At the r2SCAN+D3(BJ) level, C10F8 (P21/c) (at 1.5 GPa) (remark: doubtful) shows a directionally averaged hole effective mass (harmonic mean) of 6.893 mₑ.